Computed values

formula, space group, system, method, remark, energy of formation [eV/atom]
TaAlBa2O6, Fm-3m, -, DFT-PBEsol, -, -3.16
InGe2SbS5, -, isolated sheet, BLYP, doubtful: it includes the strain energy of another functional's geometry, -0.23
RuBiO3, R3c, -, DFT-r2SCAN, -, -1.04
Mg2PbSSe2, P-3m1, -, DFT-r2SCAN, -, -1.20
FeNd2CaO6, R-3, -, DFT-PBEsol, -, -2.70
ordered In0.5Ga0.5As, R-3m, -, vdW-DF-cx, -, -0.06
Hg2ZnS2Se, P3m1, -, DFT-r2SCAN, -, -0.44
In4SbN3, P-43m, -, DFT (LDA), -, 0.20